Computed values

At the DFT-r2SCAN level, the (01-12) LuFe2Co surface (R-3m, no. 166) shows an E_vac − EF of 3.79 eV. At the r2SCAN+rVV10 level, ScNi4Zn (F-43m, no. 216) shows a magnetization M of 0.00 μ_B/atom.